Calculations on Rb5AlO4 in P21/c (temperature: 300, mass of: Rb, mass: 204.4) with Boltzmann equation in r2SCAN, with Rb's mass set to 204.4 yield an orientation-averaged phonon thermal conductivity at 300 K from the Boltzmann transport equation using r²SCAN and a modified mass for one element of 0.44 W/(m·K), a r2SCAN Boltzmann-transport lattice thermal conductivity κ_l along the best-conducting direction at 300 K after mass substitution on one element of 0.46 W/(m·K), a lowest directional κ_L at 300 K (r2SCAN, phonon BTE, mass of one element altered) of 0.41 W/(m·K), a lattice thermal conductivity anisotropy κ_max/κ_min at 300 K with one element's mass changed (BTE, r2SCAN) of 1.10, a κ_lat (avg., isotopically pure, 300 K, r2SCAN-BTE, mass of one element modified) of 0.44 W/(m·K) and a mean relative phonon linewidth at 300 K (BTE, r2SCAN, one element's mass changed) of 4.58 %.

With TASK, we obtain for La3TiN4F in I4/mcm a calculated TASK band gap indirectness (E_dir − E_g) of 0.00 eV.